DFT results

Q: What does r2SCAN+D3(BJ) give for a neutral nitrogen monovacancy (site 1 of 8) in ordered In$_{0.375}$Al$_{0.625}$N in Cm (48-atom cell, chemical potentials of the pure elements)?
A: The defect formation energy is 3.4 eV.

Task: estimate the DFT-LDA result for aluminum incorporated on the gallium sublattice in Ga$_{2}$Sc$_{5}$Te in Fmmm (site fraction 1/8) (remark: doubtful: it includes the strain energy of another functional's geometry).
Answer: substitution energy E$_{sub}$ 0.7 eV

Task: estimate the DFT (PBEsol) result for bismuth incorporated on the antimony sublattice in CsSbSn in P6$_{3}$mc (site fraction 1/8).
Answer: substitution energy E$_{sub}$ 0.2 eV

Q: What does HSE06 hybrid DFT give for the (110) Al$_{3}$Co$_{2}$Zn surface in P4/mmm (t$_{film}$ = 4.0 Å) (remark: doubtful)?
A: The N(E) within ~0.2 eV of E$_{F}$ is 0.288 states/eV per atom and the spin polarization near the Fermi level is -26.42 %.

Task: estimate the DFT (PBEsol) result for the (110) tetragonal silver indium selenide surface (t$_{film}$ = 6.4 Å).
Answer: conduction band minimum below the vacuum level 4.4 eV

Task: estimate the HSE06 hybrid DFT result for La2YSb2 in P4/mbm.
Answer: theoretical band gap E$_{g}$ 0.0 eV

Task: estimate the PET-OMAD-S (machine-learned potential) result for Mo$_{2}$Pt$_{2}$TaTi$_{3}$ in I4mm.
Answer: formation energy per atom -0.6 eV atom⁻¹

Task: estimate the DFT-LDA result for the (11-20) BaInO$_{6}$Te surface in P312 (t$_{film}$ = 8.2 Å).
Answer: work function φ 7.3 eV

Q: What does DFT (PBEsol) give for a neutral silver monovacancy in AgAl in Pmmn (32 atoms per supercell)?
A: The N(E) within ~0.4 eV of E$_{F}$ is 0.266 states/eV per atom.

When Sr3P2 (phase not stated) is measured, the density is 2.68 g/cm³.
Q: What does DFT (PBEsol) give for strontium phosphide in P-3m1?
A: The length of lattice vector a is 5.091 angstrom, the unit cell dimension c is 6.586 angstrom, the ρ$_{calc}$ is 3.649 g/cm3, the avg. NN distance r$_{NN}$ is 3.060 angstrom and the mean nearest-neighbour (NN) distance of phosphorus for a coordination number of 8 is 3.176 angstrom.

Task: estimate the r2SCAN meta-GGA result for the (100) C$_{2}$NTi$_{6}$ surface in P4$_{2}$/mnm (t$_{film}$ = 9.9 Å).
Answer: surface formation energy 2.9 J/m²

Task: estimate the r2SCAN meta-GGA result for gallium incorporated on the silicon sublattice (3-fold site) in PtSi$_{2}$Zr in Cmcm (site fraction 1/36).
Answer: length of lattice vector a 3.771 angstrom, b 17.88 angstrom, unit cell dimension c 3.906 angstrom, average distance from the dopant site to its 3 nearest neighbors 2.379 angstrom and per-atom volume change ΔV/V$_{0}$ 0.211 %

Q: What does HSE06+D3 give for As$_{5}$BiSb$_{2}$Se$_{4}$Te$_{8}$ in Pm?
A: The mean nearest-neighbour (NN) distance of bismuth for a coordination number of 6 is 3.101 angstrom and the mean nearest-neighbour (NN) distance of arsenic for a coordination number of 6 is 2.902 angstrom.

Task: estimate the r2SCAN meta-GGA result for tin incorporated on the indium sublattice in TlSe-type In$_{0.5}$Ga$_{0.5}$Te in I4/mcm (site fraction 1/8) (remark: doubtful: the cell's symmetry or starting geometry may have kept it from a lower structure).
Answer: average distance from the dopant site to its 10 nearest neighbors 3.530 angstrom

Q: What does r2SCAN meta-GGA give for the (100) surface of PdPtGe in I-4m2 (4.0 Å film)?
A: The work function φ is 5.0 eV.

Q: What does r2SCAN meta-GGA give for a neutral hydrogen interstitial in Hf$_{3}$P in Cmcm (24 atoms per supercell)?
A: The N(E) within ~0.4 eV of E$_{F}$ is 0.541 states/eV per atom.

Task: estimate the r2SCAN meta-GGA result for a neutral lead monovacancy (site 2 of 2) in Cd$_{2}$Cs$_{3}$Pb$_{2}$Rb in Pm (32 atoms per supercell).
Answer: theoretical largest eigenvalue gap in the neighborhood of the Fermi level 0.360 eV and theoretical E$_{LUMO}$ − E$_{HOMO}$ 0.000 eV

Task: estimate the r2SCAN meta-GGA result for the (010) Ag$_{5}$Au$_{7}$ surface in C2/m (t$_{film}$ = 8.6 Å).
Answer: work function φ 4.7 eV

Q: What does r2SCAN meta-GGA give for N$_{3}$TaV$_{3}$ in C2/m?
A: The theoretical band gap E$_{g}$ is 0.0 eV.

Task: estimate the r2SCAN meta-GGA result for As incorporated on the Ga sublattice (As_Ga) in GaV2C MAX phase (substitution level 1/8).
Answer: length of lattice vector a 2.936 angstrom, unit cell dimension c 12.61 angstrom, average distance from the dopant site to its 12 nearest neighbors 2.784 angstrom and per-atom volume change ΔV/V$_{0}$ -0.129 %

Task: estimate the MACE-MPA-0 (machine-learned potential) result for Co$_{6}$Si$_{6}$Zr in P6/mmm.
Answer: Voigt–Reuss–Hill shear modulus 106.0 GPa, isotropic Young's modulus in the Voigt–Reuss–Hill (VRH) scheme 270.7 GPa, elastic stiffness constant C$_{11}$ 333.4 GPa, elastic stiffness constant C$_{12}$ 131.4 GPa, elastic stiffness constant C$_{13}$ 110.4 GPa and elastic stiffness constant C$_{33}$ 463.7 GPa

Task: estimate the HSE06 hybrid DFT result for the (100) surface of BaCa2Au2 in I4/mmm (7.2 Å film).
Answer: work function φ 2.8 eV

Q: What does r2SCAN meta-GGA give for a neutral selenium monovacancy in ordered CdS$_{0.6}$Se$_{0.4}$ in Immm (30 atoms per supercell)?
A: The average outward displacement of the defect's nearest neighbors is 0.109 angstrom and the largest displacement magnitude among host-lattice atoms is 0.134 angstrom.

Q: What does HSE06 hybrid DFT give for gallium incorporated on the silicon sublattice (site 7 of 7) in GeSi$_{13}$ in Cm (site fraction 1/65)?
A: The theoretical largest eigenvalue gap in the neighborhood of the Fermi level is 0.809 eV and the theoretical E$_{LUMO}$ − E$_{HOMO}$ is 0.000 eV.